{"formula": "pair of neutral Ti and Cd atoms in vacuum", "case": "lowest electronic state found, the interaction energy over the bare nuclei's repulsion", "xc": "scalar-relativistic r²SCAN", "remark": "not checked against measurements; r2SCAN's free Ti atom has a configuration that isn't the lowest in CCSD(T)", "screening function (1 Å apart)": 0.00909, "screening function (1.1 Å apart)": 0.00661, "screening function (1.2 Å apart)": 0.00484, "screening function (1.3 Å apart)": 0.00355, "screening function (1.4 Å apart)": 0.00262, "screening function (1.5 Å apart)": 0.00192}
{"formula": "pair of neutral Xe and Os atoms in vacuum", "case": "lowest electronic state found, the interaction energy over the bare nuclei's repulsion", "xc": "scalar-relativistic r²SCAN", "remark": "not checked against measurements", "screening function (0.4 Å apart)": 0.0590, "screening function (0.45 Å apart)": 0.0461, "screening function (0.5 Å apart)": 0.0368, "screening function (0.6 Å apart)": 0.0246, "screening function (0.7 Å apart)": 0.0166, "screening function (0.8 Å apart)": 0.0112}
{"formula": "an isolated pair of neutral As and Ag atoms", "case": "lowest electronic state found, the interaction energy over the bare nuclei's repulsion", "xc": "scalar-relativistic r²SCAN", "remark": "not checked against measurements", "screening function (0.8 Å apart)": 0.0161, "screening function (0.9 Å apart)": 0.0114, "screening function (1 Å apart)": 0.00782, "screening function (1.1 Å apart)": 0.00531, "screening function (1.2 Å apart)": 0.00359, "screening function (1.3 Å apart)": 0.00242}
{"formula": "an isolated pair of neutral N and Mn atoms", "case": "lowest electronic state found, the interaction energy over the bare nuclei's repulsion", "xc": "scalar-relativistic r²SCAN", "remark": "not checked against measurements", "screening function (0.4 Å apart)": 0.116, "screening function (0.45 Å apart)": 0.0951, "screening function (0.5 Å apart)": 0.0766, "screening function (0.6 Å apart)": 0.0479, "screening function (0.7 Å apart)": 0.0292, "screening function (0.8 Å apart)": 0.0177}
{"formula": "pair of neutral Rb and Xe atoms in vacuum", "case": "lowest electronic state found, the interaction energy over the bare nuclei's repulsion", "xc": "scalar-relativistic r²SCAN", "remark": "not checked against measurements", "screening function (0.3 Å apart)": 0.121, "screening function (0.35 Å apart)": 0.0962, "screening function (0.4 Å apart)": 0.0756, "screening function (0.45 Å apart)": 0.0606, "screening function (0.5 Å apart)": 0.0498, "screening function (0.6 Å apart)": 0.0349}
{"formula": "pair of neutral O and In atoms in vacuum", "case": "lowest electronic state found, the interaction energy over the bare nuclei's repulsion", "xc": "scalar-relativistic r²SCAN", "remark": "not checked against measurements", "screening function (1.1 Å apart)": 0.00702, "screening function (1.2 Å apart)": 0.00433, "screening function (1.3 Å apart)": 0.00238, "screening function (1.4 Å apart)": 0.00100, "screening function (1.5 Å apart)": 6.31e-05, "screening function (1.6 Å apart)": -0.000553}
{"formula": "pair of neutral Se and Mo atoms in vacuum", "case": "lowest electronic state found, the interaction energy over the bare nuclei's repulsion", "xc": "scalar-relativistic r²SCAN", "remark": "not checked against measurements", "screening function (1.3 Å apart)": 0.00289, "screening function (1.4 Å apart)": 0.00195, "screening function (1.5 Å apart)": 0.00124, "screening function (1.6 Å apart)": 0.000734, "screening function (1.8 Å apart)": 0.000102, "screening function (2 Å apart)": -0.000214}
{"formula": "pair of neutral Zr and Tc atoms in vacuum", "case": "lowest electronic state found, the interaction energy over the bare nuclei's repulsion", "xc": "scalar-relativistic r²SCAN", "remark": "not checked against measurements", "screening function (0.7 Å apart)": 0.0237, "screening function (0.8 Å apart)": 0.0164, "screening function (0.9 Å apart)": 0.0110}
{"formula": "an isolated pair of neutral Pd and Pb atoms", "case": "lowest electronic state found, the interaction energy over the bare nuclei's repulsion", "xc": "scalar-relativistic r²SCAN", "remark": "not checked against measurements; lacks spin-orbit coupling, which matters here", "screening function (2 Å apart)": 1.44e-05, "screening function (2.2 Å apart)": -7.81e-05, "screening function (2.4 Å apart)": -0.000112}
{"formula": "pair of neutral Cl and Se atoms in vacuum", "case": "lowest electronic state found, the interaction energy over the bare nuclei's repulsion", "xc": "scalar-relativistic r²SCAN", "remark": "not checked against measurements", "screening function (0.2 Å apart)": 0.258, "screening function (0.25 Å apart)": 0.198, "screening function (0.3 Å apart)": 0.154, "screening function (0.35 Å apart)": 0.123, "screening function (0.4 Å apart)": 0.100, "screening function (0.45 Å apart)": 0.0835}
{"formula": "pair of neutral K and La atoms in vacuum", "case": "lowest electronic state found, the interaction energy over the bare nuclei's repulsion", "xc": "scalar-relativistic r²SCAN", "remark": "not checked against measurements", "screening function (0.6 Å apart)": 0.0392, "screening function (0.7 Å apart)": 0.0274, "screening function (0.8 Å apart)": 0.0201, "screening function (0.9 Å apart)": 0.0152}
{"formula": "pair of neutral Mn and Te atoms in vacuum", "case": "lowest electronic state found, the interaction energy over the bare nuclei's repulsion", "xc": "scalar-relativistic r²SCAN", "remark": "not checked against measurements", "screening function (0.7 Å apart)": 0.0238, "screening function (0.8 Å apart)": 0.0170, "screening function (0.9 Å apart)": 0.0123, "screening function (1 Å apart)": 0.00893, "screening function (1.1 Å apart)": 0.00635, "screening function (1.2 Å apart)": 0.00449}
{"formula": "pair of neutral Zn and Au atoms in vacuum", "case": "lowest electronic state found, the interaction energy over the bare nuclei's repulsion", "xc": "scalar-relativistic r²SCAN", "remark": "not checked against measurements", "screening function (0.35 Å apart)": 0.0846, "screening function (0.4 Å apart)": 0.0660, "screening function (0.45 Å apart)": 0.0524, "screening function (0.5 Å apart)": 0.0418, "screening function (0.6 Å apart)": 0.0264, "screening function (0.7 Å apart)": 0.0170}
{"formula": "pair of neutral Ne and K atoms in vacuum", "case": "lowest electronic state found, the interaction energy over the bare nuclei's repulsion", "xc": "scalar-relativistic r²SCAN", "remark": "not checked against measurements", "screening function (0.4 Å apart)": 0.133, "screening function (0.45 Å apart)": 0.113, "screening function (0.5 Å apart)": 0.0943, "screening function (0.6 Å apart)": 0.0632, "screening function (0.7 Å apart)": 0.0432, "screening function (0.8 Å apart)": 0.0308}
{"formula": "pair of neutral Kr and Ta atoms in vacuum", "case": "lowest electronic state found, the interaction energy over the bare nuclei's repulsion", "xc": "scalar-relativistic r²SCAN", "remark": "not checked against measurements; lacks spin-orbit coupling, which matters here", "screening function (1.8 Å apart)": 0.000435, "screening function (2 Å apart)": 0.000216, "screening function (2.2 Å apart)": 0.000104, "screening function (2.4 Å apart)": 5.05e-05, "screening function (2.6 Å apart)": 2.73e-05, "screening function (2.8 Å apart)": 1.51e-05}
{"formula": "pair of neutral O and Pt atoms in vacuum", "case": "lowest electronic state found, the interaction energy over the bare nuclei's repulsion", "xc": "scalar-relativistic r²SCAN", "remark": "not checked against measurements", "screening function (0.2 Å apart)": 0.217, "screening function (0.25 Å apart)": 0.167, "screening function (0.3 Å apart)": 0.130, "screening function (0.35 Å apart)": 0.101, "screening function (0.4 Å apart)": 0.0801, "screening function (0.45 Å apart)": 0.0644}
{"formula": "pair of neutral K and Ca atoms in vacuum", "case": "lowest electronic state found, the interaction energy over the bare nuclei's repulsion", "xc": "scalar-relativistic r²SCAN", "remark": "not checked against measurements", "screening function (0.5 Å apart)": 0.0789, "screening function (0.6 Å apart)": 0.0578, "screening function (0.7 Å apart)": 0.0433, "screening function (0.8 Å apart)": 0.0312, "screening function (0.9 Å apart)": 0.0225, "screening function (1 Å apart)": 0.0170}
{"formula": "pair of neutral In and Au atoms in vacuum", "case": "lowest electronic state found, the interaction energy over the bare nuclei's repulsion", "xc": "scalar-relativistic r²SCAN", "remark": "not checked against measurements", "screening function (0.4 Å apart)": 0.0608, "screening function (0.45 Å apart)": 0.0476, "screening function (0.5 Å apart)": 0.0381, "screening function (0.6 Å apart)": 0.0254, "screening function (0.7 Å apart)": 0.0171, "screening function (0.8 Å apart)": 0.0116}
{"formula": "pair of neutral Kr and Ir atoms in vacuum", "case": "lowest electronic state found, the interaction energy over the bare nuclei's repulsion", "xc": "scalar-relativistic r²SCAN", "remark": "not checked against measurements", "screening function (0.35 Å apart)": 0.0828, "screening function (0.4 Å apart)": 0.0651, "screening function (0.45 Å apart)": 0.0516, "screening function (0.5 Å apart)": 0.0408, "screening function (0.6 Å apart)": 0.0258, "screening function (0.7 Å apart)": 0.0172}
{"formula": "pair of neutral Se and Ta atoms in vacuum", "case": "lowest electronic state found, the interaction energy over the bare nuclei's repulsion", "xc": "scalar-relativistic r²SCAN", "remark": "not checked against measurements; lacks spin-orbit coupling, which matters here", "screening function (1 Å apart)": 0.00539, "screening function (1.1 Å apart)": 0.00377, "screening function (1.2 Å apart)": 0.00265, "screening function (1.3 Å apart)": 0.00182, "screening function (1.4 Å apart)": 0.00121, "screening function (1.5 Å apart)": 0.000757}
{"formula": "pair of neutral Ti and Pd atoms in vacuum", "case": "lowest electronic state found, the interaction energy over the bare nuclei's repulsion", "xc": "scalar-relativistic r²SCAN", "remark": "not checked against measurements; r2SCAN's free Ti atom has a configuration that isn't the lowest in CCSD(T)", "screening function (0.9 Å apart)": 0.0113, "screening function (1 Å apart)": 0.00765, "screening function (1.1 Å apart)": 0.00516, "screening function (1.2 Å apart)": 0.00339, "screening function (1.3 Å apart)": 0.00214, "screening function (1.4 Å apart)": 0.00127}
{"formula": "pair of neutral C and Mo atoms in vacuum", "case": "lowest electronic state found, the interaction energy over the bare nuclei's repulsion", "xc": "scalar-relativistic r²SCAN", "remark": "not checked against measurements", "screening function (0.125 Å apart)": 0.399, "screening function (0.15 Å apart)": 0.346, "screening function (0.2 Å apart)": 0.270, "screening function (0.25 Å apart)": 0.218, "screening function (0.3 Å apart)": 0.173, "screening function (0.35 Å apart)": 0.138}
{"formula": "pair of neutral C and Ir atoms in vacuum", "case": "lowest electronic state found, the interaction energy over the bare nuclei's repulsion", "xc": "scalar-relativistic r²SCAN", "remark": "not checked against measurements", "screening function (0.5 Å apart)": 0.0530, "screening function (0.6 Å apart)": 0.0353, "screening function (0.7 Å apart)": 0.0232}
{"formula": "pair of neutral Rh and Bi atoms in vacuum", "case": "lowest electronic state found, the interaction energy over the bare nuclei's repulsion", "xc": "scalar-relativistic r²SCAN", "remark": "not checked against measurements", "screening function (0.9 Å apart)": 0.00836, "screening function (1 Å apart)": 0.00592, "screening function (1.1 Å apart)": 0.00422}
{"formula": "pair of neutral N and Nb atoms in vacuum", "case": "lowest electronic state found, the interaction energy over the bare nuclei's repulsion", "xc": "scalar-relativistic r²SCAN", "remark": "not checked against measurements", "screening function (0.45 Å apart)": 0.0886, "screening function (0.5 Å apart)": 0.0732, "screening function (0.6 Å apart)": 0.0505, "screening function (0.7 Å apart)": 0.0339, "screening function (0.8 Å apart)": 0.0218, "screening function (0.9 Å apart)": 0.0135}
{"formula": "pair of neutral F and Se atoms in vacuum", "case": "lowest electronic state found, the interaction energy over the bare nuclei's repulsion", "xc": "scalar-relativistic r²SCAN", "remark": "not checked against measurements", "screening function (0.45 Å apart)": 0.0865, "screening function (0.5 Å apart)": 0.0708, "screening function (0.6 Å apart)": 0.0491, "screening function (0.7 Å apart)": 0.0343, "screening function (0.8 Å apart)": 0.0228, "screening function (0.9 Å apart)": 0.0145}
{"formula": "pair of neutral Cd and Hg atoms in vacuum", "case": "lowest electronic state found, the interaction energy over the bare nuclei's repulsion", "xc": "scalar-relativistic r²SCAN", "remark": "not checked against measurements", "screening function (1.5 Å apart)": 0.00111, "screening function (1.6 Å apart)": 0.000782, "screening function (1.8 Å apart)": 0.000382, "screening function (2 Å apart)": 0.000182, "screening function (2.2 Å apart)": 8.42e-05, "screening function (2.4 Å apart)": 3.61e-05}
{"formula": "pair of neutral Pd and Ba atoms in vacuum", "case": "lowest electronic state found, the interaction energy over the bare nuclei's repulsion", "xc": "scalar-relativistic r²SCAN", "remark": "not checked against measurements", "screening function (0.35 Å apart)": 0.0881, "screening function (0.4 Å apart)": 0.0700, "screening function (0.45 Å apart)": 0.0569, "screening function (0.5 Å apart)": 0.0467, "screening function (0.6 Å apart)": 0.0314, "screening function (0.7 Å apart)": 0.0213}
{"formula": "pair of neutral I and Hg atoms in vacuum", "case": "lowest electronic state found, the interaction energy over the bare nuclei's repulsion", "xc": "scalar-relativistic r²SCAN", "remark": "not checked against measurements", "screening function (0.9 Å apart)": 0.00842, "screening function (1 Å apart)": 0.00594, "screening function (1.1 Å apart)": 0.00417, "screening function (1.2 Å apart)": 0.00294, "screening function (1.3 Å apart)": 0.00207, "screening function (1.4 Å apart)": 0.00146}
{"formula": "pair of neutral Si and Ba atoms in vacuum", "case": "lowest electronic state found, the interaction energy over the bare nuclei's repulsion", "xc": "scalar-relativistic r²SCAN", "remark": "not checked against measurements", "screening function (0.6 Å apart)": 0.0445, "screening function (0.7 Å apart)": 0.0314, "screening function (0.8 Å apart)": 0.0227, "screening function (0.9 Å apart)": 0.0171, "screening function (1 Å apart)": 0.0133, "screening function (1.1 Å apart)": 0.0104}
{"formula": "an isolated pair of neutral As and Mo atoms", "case": "lowest electronic state found, the interaction energy over the bare nuclei's repulsion", "xc": "scalar-relativistic r²SCAN", "remark": "not checked against measurements", "screening function (2.2 Å apart)": -0.000281}
{"formula": "pair of neutral V and Ta atoms in vacuum", "case": "lowest electronic state found, the interaction energy over the bare nuclei's repulsion", "xc": "scalar-relativistic r²SCAN", "remark": "not checked against measurements", "screening function (0.3 Å apart)": 0.116, "screening function (0.35 Å apart)": 0.0902, "screening function (0.4 Å apart)": 0.0701, "screening function (0.45 Å apart)": 0.0548, "screening function (0.5 Å apart)": 0.0434, "screening function (0.6 Å apart)": 0.0282}